Calculated properties

Within HISS, interstitial H close to the interface of Al$_{2}$O$_{3}$ on the In-terminated (001) surface of InP (0.7 Å into the amorphous Al2O3 from interface 2, the lower cation-terminated (001) face of InP against Al2O3, bonded to 1 O at charge +1, bonded to 1 In at charge -1) (remark: one site in one model; one charge is only metastable; includes a wider rearrangement of the stack; its depth differs with its charge; the same calculation in HSE06 missed its lab check) is found to have a thermodynamic charge transition level ε(+1/-1) referenced to the InP valence band maximum of 2.06 eV.